{"formula": "elementary step CH₃CH(CH₃)OH(ad) → CH₃CH(CH₃)O(ad) + H(ad) on acac-modified Ir(111) (ligand density 3.1 nm⁻²)", "case": "1.61 nm² cell, acac: acetylacetonate", "xc": "harmonic transition-state theory on r²SCAN+rVV10//rev-vdW-DF2", "remark": "the same calculation in rev-vdW-DF2 missed its lab check on clean surfaces' barriers; the layer has a lower arrangement that the search missed; the search may have missed a lower arrangement of the layer; may be too fast, as any rise to the separated fragments isn't counted", "log₁₀ of the forward rate constant k_f (s⁻¹) at 200 °C": 3.5, "log₁₀ of the forward rate constant k_f (s⁻¹) at 300 °C": 5.1, "log₁₀ of the forward rate constant k_f (s⁻¹) at 400 °C": 6.2, "log10 of the reactive sticking probability at 300 °C, assuming no blocking by the layer": -6.4}
{"formula": "elementary step MoO(acac)* → MoO* + acac* over the Mo(321) slab", "case": "acac: acetylacetonate", "xc": "harmonic transition-state theory on optB88-vdW//rev-vdW-DF2", "remark": "the same calculation in rev-vdW-DF2 missed its lab check on barriers", "log₁₀ of the forward rate constant k_f (s⁻¹) at 200 °C": 7.3, "log₁₀ of the forward rate constant k_f (s⁻¹) at 300 °C": 8.4, "log₁₀ of the forward rate constant k_f (s⁻¹) at 400 °C": 9.2, "lg(k_rev/s⁻¹) at 300 °C, site-normalised, unit coverages": 10.2}
{"formula": "reaction Rh(C2H4)2(acac)* → Rh(C2H4)(acac)* + C2H4* on Rh(111) precovered with 10.2 H per nm²", "case": "1.57 nm² cell, acac: acetylacetonate", "xc": "harmonic transition-state theory on optB88-vdW//rev-vdW-DF2", "remark": "the same calculation in rev-vdW-DF2 missed its lab check on clean surfaces' barriers; DFT didn't follow the whole path; may be too fast, as any rise to the separated fragments isn't counted", "log₁₀ of the forward rate constant k_f (s⁻¹) at 200 °C": 9.2, "log₁₀ of the forward rate constant k_f (s⁻¹) at 300 °C": 10.1, "log₁₀ of the forward rate constant k_f (s⁻¹) at 400 °C": 10.7, "log10 of the reactive sticking probability at 300 °C, assuming no blocking by the layer": 0.0}
{"formula": "HCOOH* dissociation to COOH* + H* on Cl/Ru(0001) with 5.9 Cl atoms/nm²", "case": "1.02 nm² cell", "xc": "harmonic transition-state theory on r²SCAN+rVV10//rev-vdW-DF2", "remark": "the same calculation in rev-vdW-DF2 missed its lab check on clean surfaces' barriers", "log₁₀ of the forward rate constant k_f (s⁻¹) at 200 °C": 4.8, "log₁₀ of the forward rate constant k_f (s⁻¹) at 300 °C": 6.1, "log₁₀ of the forward rate constant k_f (s⁻¹) at 400 °C": 7.0, "lg(k_rev/s⁻¹) at 300 °C, site-normalised, unit coverages": 3.0}